Computed values

clean Cu2O(111) surface, ordered monolayer of the carboxylic acid C11H5F17O2 (R-COOH → RCOO* + H*, R = 1H,1H,2H,2H-perfluorodecyl, H* on a surface anion), molecules packed at 3.23 per nm², 1 to a cell / rev-vdW-DF2 (remark: this kind of calculation missed its lab check; a non-stoichiometric surface may be more stable; includes a rearrangement of the surface) / adlayer thickness from the outermost atom of the uncoated surface to that of the adsorbates, disregarding hydrogen 13.6 Å
bare Cu(111) surface, ordered monolayer of the sulfonic acid C6H6O3S (R-SO3H → RSO3* + ½ H2, R = phenyl), molecules packed at 4.55 per nm², 2 to a cell / rev-vdW-DF2 (remark: this kind of calculation missed its lab check) / adlayer thickness from the outermost atom of the uncoated surface to that of the adsorbates, disregarding hydrogen 7.1 Å
(-111) face of bare monoclinic HfO2, ordered monolayer of the phosphonic acid C11H26NO3P (R-PO(OH)2 → RPO3H* + H*, R = 11-aminoundecyl, H* on a surface anion), molecules packed at 4.58 per nm², 2 to a cell / rev-vdW-DF2 (remark: this kind of calculation missed its lab check; a proton has passed between the heads, so the equation gives their average form) / adlayer thickness from the outermost atom of the uncoated surface to that of the adsorbates, disregarding hydrogen 14.8 Å
bare Mo(110) surface, ordered monolayer of the phosphonic acid C6H7O3P (R-PO(OH)2 → RPO3* + H2, R = phenyl), molecules packed at 4.09 per nm², 2 to a cell / rev-vdW-DF2 (remark: this kind of calculation missed its lab check) / adlayer thickness from the outermost atom of the uncoated surface to that of the adsorbates, disregarding hydrogen 7.1 Å
bare Ru(0001) surface, ordered monolayer of the alcohol C12H26O (R-OH → RO* + ½ H2, R = dodecyl), molecules packed at 4.54 per nm², 2 to a cell / rev-vdW-DF2 (remark: this kind of calculation missed its lab check) / adlayer thickness from the outermost atom of the uncoated surface to that of the adsorbates, disregarding hydrogen 13.6 Å
silanol-terminated alpha-quartz SiO2(0001) (9.7 OH nm⁻², all geminal), ordered monolayer of the aminosilane C15H35NOSi (O-H* + R-SiMe2(NMe2) → O-SiMe2R* + HNMe2, R = 11-hydroxyundecyl), molecules packed at 2.44 per nm², 2 to a cell / rev-vdW-DF2 (remark: this kind of calculation missed its lab check) / adlayer thickness from the outermost atom of the uncoated surface to that of the adsorbates, disregarding hydrogen 9.6 Å
bare Ir(111) surface, ordered monolayer of the thiol C8H18S (R-SH → RS* + ½ H2, R = octyl), molecules packed at 5.24 per nm², 1 to a cell / rev-vdW-DF2 (remark: this kind of calculation missed its lab check) / adlayer thickness from the outermost atom of the uncoated surface to that of the adsorbates, disregarding hydrogen 12.2 Å
bare monoclinic WO3(001), ordered monolayer of the sulfonic acid C18H38O3S (R-SO3H → RSO3* + H*, R = octadecyl, H* on a surface anion), 1.84 molecules per nm², 1 per cell / rev-vdW-DF2 (remark: this kind of calculation missed its lab check; protons moved, so the layer isn't quite the equation's product) / adlayer thickness from the outermost atom of the uncoated surface to that of the adsorbates, disregarding hydrogen 9.0 Å
bare Au(111) surface, ordered monolayer of the thiol C2H6S (R-SH → RS* + ½ H2, R = ethyl), molecules packed at 3.92 per nm², 2 to a cell / rev-vdW-DF2 (remark: this kind of calculation missed its lab check; without the metal adatoms that real thiolates bind; without the herringbone reconstruction) / adlayer thickness from the outermost atom of the uncoated surface to that of the adsorbates, disregarding hydrogen 3.9 Å
pristine α-Al2O3(0001), ordered monolayer of the carboxylic acid C5H10O2 (R-COOH → RCOO* + H*, R = butyl, H* on a surface anion), molecules packed at 2.56 per nm², 1 to a cell / rev-vdW-DF2 (remark: this kind of calculation missed its lab check) / adlayer thickness from the outermost atom of the uncoated surface to that of the adsorbates, disregarding hydrogen 4.1 Å
bare Pt(111), ordered monolayer of the thiol C18H38S (R-SH → RS* + ½ H2, R = octadecyl), 3.75 molecules per nm², 1 per cell / rev-vdW-DF2 (remark: this kind of calculation missed its lab check) / adlayer thickness from the outermost atom of the uncoated surface to that of the adsorbates, disregarding hydrogen 17.3 Å
H-passivated Si(111) surface with one H per top-layer Si, ordered monolayer of the alkene C14H12 (Si-H* + R-CH=CH2 → Si-CH2CH2R*, R = biphenyl-4-yl), molecules packed at 3.13 per nm², 2 to a cell / rev-vdW-DF2 (remark: this kind of calculation missed its lab check) / adlayer thickness from the outermost atom of the uncoated surface to that of the adsorbates, disregarding hydrogen 9.3 Å